{"formula": "trigonal LiMg2Ag3", "sg": "P-3m1", "xc": "GGA-PBEsol", "remark": "doubtful: it includes the strain energy of another functional's geometry", "energy of mixing ΔE_mix (reference states: MgAg and LiAg, both in space group Pm-3m) [meV per atom]": -2.009}